DFT results

HISS + transition-state theory with r2SCAN prefactors run on vacant O site in low-density amorphous InGaZnO4 (mass density 5.53 g/cm³), mean over sites (remark: a learned potential made the glass; not checked against measurements; in r2SCAN it would probably ionise first at most sites; a larger cell would probably lower r2SCAN's barrier at most sites) finished: log10 of the lowest-barrier hop's rate per second (charge 0, the vacancy moves, at 100 °C) = -15.1, log10 of the lowest-barrier hop's rate per second (charge 0, the vacancy moves, at 250 °C) = -6.8, log10 of the lowest-barrier hop's rate per second (charge 0, the vacancy moves, at 400 °C) = -2.1
HSE06 + transition-state theory with r2SCAN prefactors run on hydrogen interstitial (H_i) in a-In-Ga-Zn-O with In:Ga:Zn = 4:2:3, mean over sites (remark: a learned potential made the glass; not checked against measurements; only 10 of 24 sites gave a value; a larger cell would probably lower r2SCAN's barrier at most sites) finished: log10 of the lowest-barrier hop's rate per second (charge -1, from H on metal to a hydroxyl, at 100 °C) = -1.3, log10 of the lowest-barrier hop's rate per second (charge -1, from H on metal to a hydroxyl, at 250 °C) = 2.9, log10 of the lowest-barrier hop's rate per second (charge -1, from H on metal to a hydroxyl, at 400 °C) = 5.2
r2SCAN + transition-state theory run on substitutional hydrogen on an oxygen site, H_O, in amorphous indium gallium zinc oxide (In:Ga:Zn = 1:1:4), mean over sites (remark: a learned potential made the glass; not checked against measurements; in r2SCAN it would probably ionise first at some sites) finished: log10 of the lowest-barrier hop's rate per second (charge +1, H moves among the metals, at 100 °C) = -10.8, log10 of the lowest-barrier hop's rate per second (charge +1, H moves among the metals, at 250 °C) = -3.9, log10 of the lowest-barrier hop's rate per second (charge +1, H moves among the metals, at 400 °C) = -0.1
HISS + transition-state theory with r2SCAN prefactors run on an O vacancy holding one H in amorphous In-Ga-Zn oxide (In:Ga:Zn = 3:1:1), mean over sites (remark: a learned potential made the glass; not checked against measurements; in r2SCAN it would probably ionise first at some sites) finished: log10 of the lowest-barrier hop's rate per second (charge +1, from H on metal to a hydroxyl, at 100 °C) = -4.1, log10 of the lowest-barrier hop's rate per second (charge +1, from H on metal to a hydroxyl, at 250 °C) = 0.8, log10 of the lowest-barrier hop's rate per second (charge +1, from H on metal to a hydroxyl, at 400 °C) = 3.6